DFT results

| Formula | Symmetry | Functional | Result |
|---|---|---|---|
| SnZnAsP | Cc | r²SCAN | heat of formation -0.27 eV/atom |
| B2 MgLi | Pm-3m | PBEsol | unit cell dimension a 3.409 Å; ρ_calc 1.309 g/cm^3; mean nearest-neighbour distance 2.952 Å; minimum interatomic distance 2.952 Å |